DFT results

According to RPBE on rescaled r2SCAN geometries, the Ta_Cu-B_i pair in Cu (copper) (Fm-3m) (periodic simulation cell of 108 sites) (remark: not checked against measurements; the lone B has another site of nearly the same energy; only an order of magnitude, with no vibrational entropy) has a base-10 logarithm of the mass-action constant for pair formation at 100 °C (dilute solution, concentrations per host atom) of 6.3 and a base-10 logarithm of the mass-action constant for pair formation at 400 °C (dilute solution, concentrations per host atom) of 4.0.

According to DFT (r2SCAN), the substitutional Ti-P pair (both on Al sites) in Al (aluminum) (Fm-3m) (periodic simulation cell of 108 sites) (remark: not checked against measurements; only an order of magnitude, with no vibrational entropy) has a base-10 logarithm of the mass-action constant for pair formation at 100 °C (dilute solution, concentrations per host atom) of 3.6 and a base-10 logarithm of the mass-action constant for pair formation at 400 °C (dilute solution, concentrations per host atom) of 2.6.